a free-standing (110) film of 8 cation layers cut from cubic (fluorite, Fm-3m) CeO2, with 1 × (O replaced by 2 F) on each face per 42 Å² cell by PBEsol on r2SCAN+rVV10 geometries (remark: not checked against measurements) => surface energy (mean of both faces, relative to the crystal and free HF and H2O at 0 K) 0.4 J/m², energy relative to the bulk cubic (fluorite, Fm-3m) phase and free HF and H2O at 0 K 118.1 meV per cation, total-energy change per oxygen atom of the bare film replaced by 2 F, with uptake of HF and release of H2O (exothermic if negative) -2.056 eV, size of the vacuum-level shift from one face to the other 0.00 eV
a free-standing (110) film of 8 cation layers cut from polar orthorhombic (Pca21) ZrO2, polar axis c, at +3% biaxial strain, bare by r2SCAN+rVV10 (remark: not checked against measurements) => surface energy (mean of both faces, relative to the equally strained crystal) 1.7 J/m², total energy minus that of the strain-free bulk P21/c structure 639.6 meV per cation, energy of the equally strained parent crystal relative to the unstrained bulk monoclinic (P21/c) phase 107.5 meV per cation, size of the vacuum-level shift from one face to the other 0.00 eV
vacuum-separated Hf0.5Zr0.5O2 (101) slab containing 10 cation planes and constructed from the tetragonal structure (space group P42/nmc), 3.6 x 3.6 x 5.2 Å reference cell for hkl, interleaved Hf and Zr planes, uncovered surfaces by PBEsol on r2SCAN+rVV10 geometries (remark: not checked against measurements) => surface energy (mean of both faces) 1.2 J/m², E_rel (reference: bulk monoclinic P21/c) 277.8 meV per cation, bulk energy of the parent phase with respect to monoclinic P21/c bulk 106.6 meV per cation, size of the vacuum-level shift from one face to the other 0.02 eV
free-standing (111) slab of polar orthorhombic (Pca21) HfO2 with 5 cation layers, polarization along c, 1 OH⁻ adsorbed on the positive surface and 1 H⁺ on the negative surface per 45 Å² cell by r2SCAN+rVV10 (remark: not checked against measurements) => surface energy (mean of both faces, relative to the crystal and free H2O at 0 K) 1.3 J/m², relative energy (references: bulk monoclinic P21/c and free H2O, 0 K) 404.6 meV per cation, bulk energy of the parent phase with respect to monoclinic P21/c bulk 44.8 meV per cation, adsorption energy ΔE_ads of H2O on the bare slab, normalized per pair of surface charges added (negative if stabilizing) -2.690 eV
a free-standing (112) film of 6 cation layers cut from anatase (I41/amd) TiO2, with 4 H2O taken up on each face per 29 Å² cell by one-shot HSE06 on r2SCAN+rVV10 orbitals and geometries (remark: the same calculation in r2SCAN+rVV10 missed its lab check) => surface energy (mean of both faces, relative to the crystal and free H2O at 0 K) -0.7 J/m², E_ads per H2O on the clean slab (negative if exothermic) -0.697 eV
CoSi2, (375) surface, fluorite structure, unreconstructed, terrace ending in a whole Si-Co-Si layer, vicinal to (111), third lowest-energy edge termination in PBEsol at midway chemical potentials, whose least coordinated atom is Co with 4 neighbours, with 1 fewer Si atom per period than the crystal and its terraces would have by RPBE on rescaled PBEsol geometries (remark: not checked against measurements) => surface energy (chemical potentials midway between the pure elements' limits) 1.7 J/m²
free-standing (110) film of 16 cation layers cut from zinc blende (F-43m) GaN, indexed with a = 4.5 Å, b = 4.5 Å, c = 4.5 Å, no adsorbates by LDA on r2SCAN+rVV10 geometries (remark: not checked against measurements) => surface energy (mean of both faces) 2.1 J/m², energy referenced to the bulk hexagonal wurtzite (P63mc) crystal 248.2 meV per cation, energy of the crystal that it was cut from relative to the bulk wurtzite (P63mc) phase 11.4 meV per cation, size of the vacuum-level shift from one face to the other 0.00 eV
zirconium silicide (ZrSi2) (space group Cmcm), (011) surface plane, outer planes as cut: Zr/Si/Si/Zr at depths of 0.0/0.2/0.6/0.8 Å, axes: 3.7 × 14.8 × 3.7 Å by RPBE//rev-vdW-DF2 (remark: not checked against measurements) => surface energy (at mid-range chemical potentials) 1.6 J/m²